Computed values

DFT (LDA) run on V2W3C2N3 in P-6m2, no. 187 finished: N(E) within ~0.2 eV of EF = 0.293 states/eV per atom
optB88-vdW run on K2RhO2F in P-3m1, no. 164 (remark: without LO-TO splitting) finished: highest phonon wavenumber at q = 0 (without LO–TO splitting) = 494 cm^-1
PET-MAD-S 1.6 (machine-learned potential) run on Cu2ZnGeTe4 in I-42m, no. 121, -1.5% strain applied along the [100] axis (remark: without LO-TO splitting) finished: highest phonon wavenumber at q = 0 (without LO–TO splitting) = 220 cm^-1
DFT-HSE06 run on CaZrPbO5 in P-1, no. 2, -1.2% strain applied along the [100] axis finished: calculated minimum direct band gap = 3.164 eV